Calculated properties

I4/mcm Nb5Si3(100)/Ia-3 In2O3(100)
functional: r²SCAN+rVV10
shortest interfacial contact distance: 1.99 Å

Fm-3m ThN(100)/Pbca HfO2(010)
functional: r²SCAN+rVV10
remark: this method failed a lab check: work of separation
separation work: 2.59 J/m^2